With DFT (r2SCAN), we obtain for TiTaRh6 (P4/mmm) a shear modulus G of 156 GPa, a Young's modulus E of 392 GPa, a negative ratio of transverse to axial strain of 0.26, a D<sub>calc</sub> of 12.4 g/cm^3, an incompressibility K of 270 GPa and a universal elastic anisotropy (A<sub>U</sub>) of 0.39.
Calculations on ordered YTe<sub>0.75</sub>Se<sub>0.25</sub> (No. 65) with r2SCAN+rVV10 yield an E<sub>f</sub> of -1.7 eV/atom.
Calculations on AuRb<sub>4</sub>HBr<sub>2</sub> (No. 10) with r2SCAN+rVV10 yield a Br 4p orbital occupancy per atom of 5.8 and a normalized first moment of the occupied Br 4p projected density of states about the VBM of -2.09 eV.
With r2SCAN+rVV10, we obtain for PuSbSe (No. 129) a cell volume per atom of 26 Å³ per atom.